DFT results

Q: What does PBEsol give for the band of the symmetric Ge-H stretch of GeH3 bonded to Ge (one mode per cell) at the reacting site after the step GeH4(g) → GeH3* + H* (at neighbouring atoms of two dimers in one row (bare Ge and bare Ge)) on clean Si(001)-(2×1) surface (cell area 2.4 nm²) (remark: not checked against measurements; the product may have lower forms)?
A: The infrared intensity per cell for polarization perpendicular to the surface is 27 km/mol.